DFT results

r2SCAN with spin-orbit coupling gives Sr16LaY7Ta8O48 (I4/m) a spin splitting at the valence edge in r2SCAN of 0.000 meV, a linear coefficient of the valence edge's spin splitting in r2SCAN of 0.00 eV Å, a share of Rashba's pattern in the valence edge's spins in r2SCAN of 0.00 %, a spin splitting at the conduction edge in r2SCAN of 0.000 meV and a linear coefficient of the conduction edge's spin splitting in r2SCAN of 0.00 eV Å.
r2SCAN with spin-orbit coupling predicts that ordered CdTe0.75Se0.25 (Pmm2) has a spin splitting at the valence edge in r2SCAN of 0.000 meV, a linear coefficient of the valence edge's spin splitting in r2SCAN of 0.05 eV Å, a share of Rashba's pattern in the valence edge's spins in r2SCAN of 0.00 %, a share of the valence edge's spins on one axis in r2SCAN of 55 % and an overall share of the valence edge's spins on one axis in r2SCAN of 55 %.
r2SCAN with spin-orbit coupling predicts that CdInAsS (R3m) has a spin splitting at the valence edge in r2SCAN of 0.000 meV, a linear coefficient of the valence edge's spin splitting in r2SCAN of 0.02 eV Å, a share of Rashba's pattern in the valence edge's spins in r2SCAN of 0.00 %, a spin splitting at the conduction edge in r2SCAN of 0.000 meV and a linear coefficient of the conduction edge's spin splitting in r2SCAN of 0.17 eV Å.